At the MACE-MPA-0 (machine-learned potential) level, Ca6Pt5Au [Immm] shows a frequency of the lowest Γ-point optical mode (negative values denote imaginary frequencies) of 29.43 1/cm. According to DFT (PBEsol), K at the Sr position (KSr) (8-fold site) in Sr$_{3}$Sc$_{2}$O$_{6}$ [I4/mmm] (1 in 9) has a calculated largest eigenvalue gap in the neighborhood of the Fermi level of 2.855 eV and a calculated HOMO-LUMO energy gap ΔE$_{HL}$ of 0.000 eV.